Li3NbO4 [I-42m]
functional: HSE06
calculated min. direct gap: 7.093 eV
directionally averaged hole effective mass (harmonic mean): 1.987 m0
G_Hill: 34.71 GPa
aggregate Young's modulus Y (VRH): 88.22 GPa
elastic stiffness coefficient c11: 89.84 GPa
elastic stiffness coefficient c12: 51.22 GPa

Sc2InY2N5 [I4mm]
functional: PBEsol
calculated min. direct gap: 0.232 eV

wurtzite CdSe, uniaxial strain ∥ [1-100]: +2%
functional: GW (G0W0 from PBEsol)
calculated min. direct gap: 1.168 eV
expt.: unstrained CdSe (hexagonal, P63mc): band gap 1.7 eV

MgHgZnS3 [Imm2]
functional: HSE06
calculated min. direct gap: 2.284 eV

ZrSn2S3Se3 [P3m1], uniaxial strain ∥ [11-20]: -0.75%
functional: HSE06+D3(BJ)
calculated min. direct gap: 1.814 eV
energy difference ΔE with respect to the unstrained lattice: 0.508 meV per atom
tension-positive uniaxial stress: -0.952 GPa

NaH3N3C3O3Cl [R3m], biaxially strained by -2.25% in the (0001) plane
functional: HISS
calculated min. direct gap: 7.331 eV

CdZn5Te6 [P3m1], on the lattice of MgZn5Te6
functional: HSE06
calculated min. direct gap: 1.913 eV

BaMg2SbBi [P3m1], on the lattice of SrMg2SbBi
functional: WC
calculated min. direct gap: 1.133 eV